DFT results

At the DLPNO-CCSD(T)/CBS//B3LYP-D4 plus ωB97M-V/SMD solvation level, the aqueous cleavage of the Si-B bond of SiH2(OH)-BH3⁻ (a cluster model of boron-doped silicon) by water (direct mechanism in pure water, no adduct, 3 extra explicit H2O) (remark: this method missed its lab check) shows a ΔG(separated reactants → reactant complex) at 25 °C of 17.0 kJ/mol, a G(TS1) − G(separated reactants) for H transfer at 25 °C of 148.1 kJ/mol, a free energy ΔG_int at 25 °C of the reaction intermediate prior to bond scission relative to the free reactants of 40.7 kJ/mol, a Gibbs energy of the second transition state relative to the separated reactants (Si-O forms and Si-B breaks, 25 °C) of 56.4 kJ/mol and a free energy of the product complex with respect to the isolated reactants at 25 °C of -78.4 kJ/mol.

According to PBEsol ΔSCF on r2SCAN+rVV10 geometries, a surface Ti atom (bonded to 5 N, and to P of the adsorbate; 0.1 Å below the adsorbate-free surface's top heavy atom) beside intact adsorbed PH3 on bare TiN(100) (coverage 0.86 per nm²) (remark: its lab check passed, but had no case like this) has a titanium 2p3/2 core-electron binding energy shift (ΔCEBE) from the same level in the substrate of -0.01 eV.

According to r2SCAN+rVV10, a surface Al atom (bonded to 3 O, and to F of the adsorbate; 0.5 Å above the adsorbate-free surface's top heavy atom; one of 2 alike) beside reacted SiF2 (split into Si (on O) and 2 × F (on Al)) on bare, unpassivated (0001) surface of the α polymorph of Al₂O₃ (0.73 nm⁻² coverage) (remark: other products may be lower) has a shortest Al–O bond length of 1.72 Å, a longest Al–O bond of 1.87 Å and a bond length between surface Al and adsorbate F of 1.65 Å.

According to PBEsol, randomly placed N atoms on C sites in TiC in Fm-3m (2.9 per 100 lattice sites, or 6% of the C sites) has a typical nearest-neighbor distance d(N–N) of 4.55 Å, a typical nearest-neighbor distance from N to C of 3.02 Å, a typical nearest-neighbor distance from N to Ti of 2.14 Å, a typical nearest-neighbor distance d(C–C) of 3.03 Å, a typical nearest-neighbor distance from C to Ti of 2.14 Å and a typical nearest-neighbor distance d(Ti–Ti) of 3.03 Å.